Within r²SCAN, trigonal Ga₃AlN₃P in P3m1 is found to have a formation energy from the elements of -0.51 eV/atom.
tetragonal calcium tantalum oxide CaTa₂O₆ in P4/mmm was studied in WC (remark: doubtful: it includes the strain energy of another functional's geometry), where its formation energy from the elements equals -3.02 eV/atom.
orthorhombic intermetallic ZrPd₆Pt₂ in Immm was studied in r2SCAN+SOC, where its formation energy from the elements equals -0.47 eV/atom.
AuPd2Sn in P4/mmm was studied in GGA-PBEsol, where its formation energy from the elements equals -0.39 eV/atom.